formula & symmetry & case & method & magnetization M [μB/atom] \\
\hline
tetragonal GdSH & P4/nmm & at 6 gigapascals & r2SCAN+SOC & 2.33 \\
rhombohedral Ru$_2$Ag$_2$Co & R3m & all spins aligned parallel & PBEsol & 0.31 \\